First-principles data

With r²SCAN+rVV10, we obtain for MoTeSe (Pnma, orthorhombic) a ΔHf of -0.5 eV atom⁻¹.
With DFT-r2SCAN, we obtain for Cd3In2Si2P4S4 (P-4) a V/N of 24 A^3/atom.
Calculations on the (111) face of copper aluminum oxide CuAlO2 (I-42d, tetragonal) with DFT-r2SCAN yield a surface formation energy of 1.4 J/m².
With DFT-r2SCAN, we obtain for Pd2PtHgIn2 intermetallic (Pmc21, orthorhombic) a V/N of 18 A^3/atom.